{"formula": "Mn2GeMoO7", "sg": "Cm", "case": "biaxial ε∥ = -2%, (001) plane", "xc": "PBEsol", "remark": "doubtful", "calculated VBM–CBM gap [eV]": 0.55}